{"formula": "V monomer on Ag(111)", "xc": "RPBE", "remark": "the same calculation in r2SCAN+rVV10 missed its lab check on metal adatoms", "adatom adsorption energy, E_ads = E(slab+atom) − E(slab) − E(atom) [eV]": -1.901}
{"formula": "one aluminum atom adsorbed on a 1T-phase HfSe₂ monolayer", "xc": "r2SCAN+rVV10", "remark": "this method missed its lab check on metal adatoms; may depend on the cell and k-mesh", "adatom adsorption energy, E_ads = E(slab+atom) − E(slab) − E(atom) [eV]": -2.302}